Calculated properties

HSEsol predicts that rhombohedral ordered Sn₀.₁Si₀.₉ (space group R3m) has a calculated smallest direct gap of 1.037 eV.
PET-OMAD-S (machine-learned potential) predicts that trigonal CHfZr (space group P3m1) has an elastic constant C44 of 20.13 GPa, a Poisson's ratio (Hill average) of 0.323, a longitudinal speed of sound in a polycrystal of 4.452 km/s, a transverse speed of sound in a polycrystal of 2.275 km/s and an elastic Debye temperature of 297.8 K.
HSE06 hybrid DFT gives NaBO2 (space group Cmc21) (-3% uniaxial strain along [010]) a lowest optical phonon at the zone centre (negative if imaginary) of 58.65 cm⁻¹.
MACE-MPA-0 (machine-learned potential) predicts that orthorhombic MoV (space group Imma) has an energy of formation of -0.1 eV/atom.
SOGGA gives MoSi2-type AlAu₂ ((001) plane strained biaxially by +1%) a density of states within about 0.2 eV of the Fermi level of 0.248 states/eV per atom, a mean Fermi velocity of 11.27 10⁵ m/s, an energy relative to the unstrained cell of 1.600 meV/atom and a mean in-plane stress, positive in tension of 1.585 GPa.
HSE06 hybrid DFT predicts that monoclinic ordered Sn₀.₅Si₀.₅PbO₄ (space group P2/m) has an energy of formation of -1.3 eV/atom.
DFT (PBEsol) gives orthorhombic Pd₂Pt₂Zn (space group Immm) (remark: without LO-TO splitting) a top optical phonon of 216 cm-1.
HSE06 hybrid DFT predicts that tetragonal Cd₂CuMgSe₄ (space group I4̄2m) has a calculated band gap of 0.0 eV.